Calculated properties

crystal	symmetry	case	method	remark	result
Ca2RhAl3	P63/mmc	(10-10) surface, 4.8 Å film	r2SCAN	doubtful	average DOS within approximately ±0.2 eV of the Fermi level 0.845 states/eV per atom
ordered InP0.75As0.25	Pm	-	MVS	-	calculated largest energy gap near the Fermi level 1.741 eV; calculated energy separation between the highest filled and lowest empty states 1.741 eV
Th2NBiO	I-4m2	-	r2SCAN	-	calculated electronic band gap 0.69 eV
Mn2Pd12BiSb	I4/mmm	-	PET-OMat-S (machine-learned potential)	-	mean atomic volume 16.1 A^3/atom
ordered Hf0.5Ti0.5Rh3	P4/mmm	hafnium-site sodium (Na_{Hf}), 1 of 4 replaced	PBEsol	-	substitution energy E_sub 4.70 eV
LuAgTe2	P-3m1	tellurium-site iodine (I_{Te}), 1 of 18 replaced	PBEsol	-	substitution energy E_sub 0.11 eV
Y5SnTe4	I4/m	neutral hydrogen in an interstitial position (H_{i}), 30-site supercell	PBEsol	-	average DOS within approximately ±0.4 eV of the Fermi level 0.439 states/eV per atom
MoRu4Al3	I4/mmm	-	HISS	-	average DOS within approximately ±0.2 eV of the Fermi level 0.225 states/eV per atom
V2Mo13(110) surface	P-1	8.3 Å slab	PET-OMAD-S (machine-learned potential)	-	E_surf 3.50 J/m²
CuAuAgZn4	P2/m	-	WC	-	average DOS within approximately ±0.4 eV of the Fermi level 0.251 states/eV per atom
SiN2	Pa-3	silicon-site cobalt (Co_{Si}), 1 of 16 replaced	HSE06	-	substitution energy E_sub 3.28 eV
AuSnAs(11-20) surface	P3m1	7.8 Å slab	r2SCAN	-	E_surf 0.61 J/m²
ordered Ba0.5Ca0.5Au	Fm-3m	-	r2SCAN	-	average DOS within approximately ±0.4 eV of the Fermi level 0.627 states/eV per atom
Sr2AuIn3	Cm	-	PBEsol+D3(BJ)	-	average DOS within approximately ±0.2 eV of the Fermi level 0.489 states/eV per atom
ordered In0.5Ga0.5S	Cm	nanosheet, 3 monolayers	HSE06+D3	-	calculated electronic band gap 2.55 eV
AgSn5	Fmmm	-	rev-vdW-DF2	-	average DOS within approximately ±0.4 eV of the Fermi level 0.434 states/eV per atom